Computed values

ordered BaYSb0.5As0.5 in Cmcm, no. 63
functional: DFT (PBEsol)
volume: 32.2 Å³ per atom

Cu2 Hg1 S1 Se1 Si1 Te2 in Cm, no. 8
functional: PET-MAD-S 1.6 (machine-learned potential)
volume: 24.5 Å³ per atom